## SiO2/Si0.5Ge0.5(001) strained to Si, Ge atom (bonded to 2 Si at 2.41 to 2.58 Å and 2 Ge at 2.45 to 2.46 Å; 4.2 Å from the defect's centre; 7.7 Å into the Si0.5Ge0.5 from the other interface) at interstitial H (charge -1; 7.9 Å into the Si0.5Ge0.5 from the interface) in a stack
HSE06 ΔSCF results
remark: atoms' shifts narrowly missed their lab check; one small model of the interface; the alloy is an ordered stand-in
defect-induced shift in the Ge 2p binding energy of the same atom: -0.73 eV

## pseudomorphic Si0.75Ge0.25 layer on the Si(001) substrate, Ge atom (bonded to 4 Si at 2.41 to 2.62 Å; 3.5 Å from the defect's centre; 6.4 Å into the Si0.75Ge0.25 from the other interface) at a Ge vacancy (charge -2; 7.6 Å into the Si0.75Ge0.25 from the interface) in a stack
HSE06 ΔSCF results
remark: atoms' shifts narrowly missed their lab check; one small model of the interface
Ge 2p CLS vs. the mean BE in the defect-free Si0.75Ge0.25 interior: -0.86 eV

## Ge(001)–Al2O3 interface, Ge atom (bonded to 1 O at 1.84 Å and 3 Ge at 2.49 to 2.55 Å; 0.0 Å from the defect's centre; 0.3 Å into the Ge from the interface) at a Ge dangling bond (backed by three Ge) (charge +1; 0.3 Å into the Ge from the interface) in a stack
HSE06 ΔSCF results
remark: atoms' shifts narrowly missed their lab check; one small model of the interface; includes a wider rearrangement of the stack
ΔBE(Ge 2p) vs. the interior mean of defect-free Ge: 0.81 eV

## pseudomorphic Si0.5Ge0.5 on Si(001), Ge atom (bonded to 3 Si at 2.39 to 2.48 Å; 2.0 Å from the defect's centre; 7.8 Å into the Si0.5Ge0.5 from the other interface) at a Si vacancy (charge -2; 7.7 Å into the Si0.5Ge0.5 from the interface) in a stack
PBEsol ΔSCF on HSE06 geometries results
remark: atoms' shifts narrowly missed their lab check; one small model of the interface; not converged with the cell's size
Ge 2p CLS vs. the mean BE in the defect-free Si0.5Ge0.5 interior: -0.89 eV
Ge 2p initial-state shift with respect to the average binding energy in the interior of the Si0.5Ge0.5 without the defect: -0.70 eV
Ge 2p core-level shift due to final-state screening, measured from the interior average of the Si0.5Ge0.5 with the defect absent: -0.19 eV

## alpha-Ge, pair made of As at a substitutional site and In at a substitutional site, at the measured lattice, charge 0, atom: Ge with 3 Ge at 2.42 to 2.43 Å and 1 In at 2.55 Å, 2.6 Å from the defect
r2SCAN ΔSCF results
remark: such values missed their lab check; one k-point can split like atoms by about 0.3 eV
Ge 2p XPS chemical shift relative to the defect-free host: -0.38 eV
Ge 2p BE shift due to initial-state effects, relative to the perfect lattice: -0.36 eV
core-hole screening component of the germanium 2p XPS chemical shift vs. the defect-free crystal: -0.02 eV

## wurtzite AlN (P63mc), Ge on Al's site next to Si on Al's site, charge -2, atom: Ge with 3 N at 2.10 to 2.51 Å and 2 Al at 2.68 Å, part of the defect
r2SCAN ΔSCF results
remark: such values missed their lab check
Ge 2p core-level binding energy shift relative to substitutional Ge on the Al site in charge state +1: -4.74 eV
initial-state contribution to the Ge 2p core-level shift relative to substitutional Ge on the Al site in charge state +1: -4.15 eV
final-state screening term in ΔE_B(Ge 2p) relative to Ge_Al(q = +1): -0.59 eV

## monoclinic ZrO2, pair made of a substitutional Ge impurity at the Zr site and a substitutional Sr impurity at the Zr site, charge -2, atom: Ge with 6 O at 1.81 to 2.07 Å, part of the defect
HSE06 ΔSCF on r2SCAN geometries results
remark: such values missed their lab check
Ge 2p core-level binding energy shift relative to substitutional Ge on the Zr site in charge state 0: -0.45 eV

## SiO2/Si0.75Ge0.25(001) strained to Si, Ge atom (bonded to 4 Si at 2.39 to 2.53 Å; 2.3 Å from the defect's centre; 0.5 Å into the Si0.75Ge0.25 from the interface) at a Ge vacancy (charge 0; 2.1 Å into the Si0.75Ge0.25 from the interface) in a stack
HSE06 ΔSCF results
remark: atoms' shifts narrowly missed their lab check; one small model of the interface; the alloy is an ordered stand-in
defect-induced shift in the Ge 2p binding energy of the same atom: -0.20 eV

## tetragonal GeO2, substitutional vanadium impurity at the Ge site, charge +1, atom: Ge with 6 O at 1.86 to 1.92 Å, 2.9 Å from the defect
PBEsol ΔSCF on r2SCAN geometries results
remark: such values missed their lab check; less sure, as charge may have moved towards the hole
Ge 2p XPS chemical shift relative to the defect-free host: 0.38 eV

## cubic Y2O3, pair made of a substitutional Ge impurity at the Y site and interstitial O, charge +1, on the Y site with 6 O at 2.25 to 2.33 Å, atom: Ge with 5 O at 1.82 to 1.99 Å, part of the defect
PBEsol ΔSCF on r2SCAN geometries results
remark: such values missed their lab check
Ge 2p core-level binding energy shift relative to substitutional Ge on the Y site in charge state +1: 0.03 eV

## Ge(001)–GeO2 interface, Ge atom (bonded to 3 O at 1.75 to 1.76 Å and 1 Ge at 2.47 Å; 1.4 Å from the defect's centre; 1.0 Å into the amorphous GeO2 from the interface) at an O vacancy (charge 0; 0.1 Å into the amorphous GeO2 from the interface) in a stack
r2SCAN ΔSCF on HSE06 geometries results
remark: atoms' shifts narrowly missed their lab check; one small model of the interface
defect-induced shift in the Ge 2p binding energy of the same atom: -0.70 eV

## 4H-SiC (#186), pair made of a C-on-Si antisite defect and a substitutional Ge impurity at the Si site, 4H polytype, charge 0, on the Si site with 4 C at 1.89 to 1.90 Å and the Si site with 4 C at 1.88 to 1.89 Å, atom: Ge with 4 C at 1.94 to 2.00 Å, part of the defect
PBEsol ΔSCF on r2SCAN geometries results
remark: such values missed their lab check
Ge 2p core-level binding energy shift relative to substitutional Ge on the Si site in charge state 0: -0.03 eV